Computed values

1. bare MgO(100), Cl atom (in Cl3Ti; bonded to Ti, and to Mg of the surface) of the adsorbed product of the step TiCl4 → TiCl3* + Cl*, coverage 0.71 per nm²: r2SCAN on r2SCAN+rVV10 geometries (remark: the product may have lower forms) Cl Bader charge (ground state) -0.70 e, net Bader charge of the core-ionized chlorine atom, core-hole charge included 0.01 e, Bader electron gain ΔN of the adsorbate in response to core ionization (overestimates the transferred charge) 0.21